Simulation summary

LiScSiO4 (Pnma) by r²SCAN => theoretical energy band gap 5.29 eV
CaNbO4 (P-1) by r²SCAN => formation energy from the elements -2.88 eV per atom